DFT results

1. orthorhombic Sc$_3$Ga [Immm]: TPSS theoretical bandgap energy 0.00 eV
2. tetragonal Pb$_2$HfTiO$_6$ [I4/mmm]: r²SCAN average volume per atom 13.1 Å³/atom
3. Cu2HgSiS2TeSe [P1], -4.5% biaxial strain in the (001) plane, other dimensions held: GGA-PBEsol (remark: doubtful) orientationally averaged effective hole mass (harmonic average) 0.259 mₑ
4. Pb3GeSe4 [I4/mmm]: evGW@r²SCAN theoretical E$_g$^dir 0.557 eV, 50th-percentile optical transition energy 2.770 eV
5. tetragonal CuPbSeF [P4/nmm]: optB88-vdW average volume per atom 18.8 Å³/atom
6. O1-nickel dioxide [P$\bar{3}$m1], +1.12% shear strain between [11-20] and [1-100]: HSE06+D3 (remark: doubtful: the k-points may have missed a band edge, or a crossing of bands) theoretical bandgap energy 2.63 eV
7. C16H4Br4N4 [P-1]: PET-OMAD-S+D3(BJ) (machine-learned potential) (remark: doubtful: it relaxed to a cell whose proportions differ from the given one's by over 8%) average volume per atom 12.9 Å³/atom
8. L12 Pt$_3$Ag [Pm$\bar{3}$m], -0.5% uniaxial strain along [110]: SCAN average Fermi velocity 4.206 10⁵ m/s
9. Nb5Te4 [I4/m], +0.5% biaxial strain in the (001) plane: SOGGA11 mean density of states in a window of roughly ±0.2 eV centred on E$_F$ 0.616 states/eV per atom
10. La8Sb2Te4SeS [C2/m]: GGA-PBEsol θ$_D$ from the mean sound velocity 230.9 K
11. ZnNi5 [P-62m]: MACE-MPA-0 (machine-learned potential) minimum optical phonon frequency ω$_{min}$ at the Γ point (imaginary modes negative) 124.9 cm-1
12. Y4AlIn3O12 [P-1]: GW (G₀W₀@r²SCAN) theoretical bandgap energy 4.99 eV
13. tetragonal Ba$_2$HfTaO$_6$ [P4/mmm], +1% biaxial strain in the (110) plane: r²SCAN mean density of states in a window of roughly ±0.2 eV centred on E$_F$ 0.248 states/eV per atom, strain-induced change in total energy 3.029 meV per atom, average in-plane stress (tensile positive) 3.659 GPa
14. rhombohedral YInCO [R$\bar{3}$m]: GGA-PBEsol bulk modulus B 136 GPa
15. InGeP [P3m1], -0.75% biaxial strain in the (0001) plane: PBEsol+D3(BJ) average volume per atom 23.6 Å³/atom
16. Ag2SnCl6 [R-3]: DD-PBE0 theoretical E$_g$^dir 4.076 eV